Calculated properties

Formula  System  Theory  Remark  Result
β-Si₃N₄(0001) with mixed OH/NH termination (6.0 and 6.0 groups per nm², respectively)  reaction O-H* + Ru(PhEt)(Et-chd) → O-Ru(Et-chd)(PhEt·H)* (Ru(PhEt)(Et-chd) = (1-ethyl-1,4-cyclohexadiene)(ethylbenzene)ruthenium), 10 Pa gas pressure, 1.50 nm² cell  transition-state theory on r2SCAN+rVV10  this method missed its lab check on sticking probabilities; a lower path may exist; the product can fall back, so it assumes a further step that takes 1 s; the slab has a lower form; with estimated vibrations  log₁₀ of the net reaction rate per surface site (s⁻¹) at 150 °C, side reactions ignored -15.4; log₁₀ of the net reaction rate per surface site (s⁻¹) at 250 °C, side reactions ignored -15.6; log₁₀ of the net reaction rate per surface site (s⁻¹) at 350 °C, side reactions ignored -15.7; log₁₀ of the net reaction rate per surface site (s⁻¹) at 450 °C, side reactions ignored -15.7
amorphous SiO₂ surface with an OH density of 4.1 nm⁻²  reaction [C2H3O2]* + Hf(NEtMe)4 → NEtMe* + [C2H3O2]Hf(NEtMe)3 (Hf(NEtMe)4 = tetrakis(ethylmethylamido)hafnium) at a full inhibitor layer of acetic acid (bound by AcOH + OH* → C2H3O2* + H2O; 3.4 per nm²), less one molecule per cell,, 10 Pa gas pressure, 1.45 nm² cell  transition-state theory on r2SCAN+rVV10  not checked against measurements; from a constrained structure, not a true saddle; one patch of a glass that a learned potential made; the slab has a lower form; with estimated vibrations  log₁₀ of the net reaction rate per surface site (s⁻¹) at 150 °C, side reactions ignored -5.2; log₁₀ of the net reaction rate per surface site (s⁻¹) at 250 °C, side reactions ignored -5.8; log₁₀ of the net reaction rate per surface site (s⁻¹) at 350 °C, side reactions ignored -6.1
amorphous HfO₂ surface with an OH density of 6.7 nm⁻²  reaction Hf(NMe2)4 → HfC8H24N4(H)* (in which the surface's O-H bond parts, with what it took from the surface in brackets; Hf(NMe2)4 = tetrakis(dimethylamido)hafnium) at a full inhibitor layer of CF3COOH (bound by CF3COOH + OH* → C2O2F3* + H2O; 4.2 per nm²), less one molecule per cell,, 10 Pa gas pressure, 1.19 nm² cell  transition-state theory on r2SCAN+rVV10  not checked against measurements; from a constrained structure, not a true saddle; one patch of a glass that a learned potential made; the product can fall back, so it assumes a further step that takes 1 s; with estimated vibrations  log₁₀ of the net reaction rate per surface site (s⁻¹) at 150 °C, side reactions ignored -7.1; log₁₀ of the net reaction rate per surface site (s⁻¹) at 250 °C, side reactions ignored -9.7; log₁₀ of the net reaction rate per surface site (s⁻¹) at 350 °C, side reactions ignored -11.5
bare Ru(0001)  reaction RuCpEt(CO)2 → Ru(C5H5)Et(CO)* + CO* (RuCpEt(CO)2 = dicarbonyl(cyclopentadienyl)(ethyl)ruthenium) at a full inhibitor layer of acetic acid (bound by AcOH → C2H3O2* + ½ H2; 7.6 per nm²), 1.57 nm² cell, gas at 10 Pa  transition-state theory on optB88-vdW//r2SCAN+rVV10  not checked against measurements; a surface atom is drawn up, over an unknown barrier; from a constrained structure, not a true saddle; the final products' energy is unknown; the top may be a constrained point on the way into the layer; with estimated vibrations  log₁₀ of the net reaction rate per surface site (s⁻¹) at 150 °C, side reactions ignored -53.5; log₁₀ of the net reaction rate per surface site (s⁻¹) at 250 °C, side reactions ignored -43.9; log₁₀ of the net reaction rate per surface site (s⁻¹) at 350 °C, side reactions ignored -37.3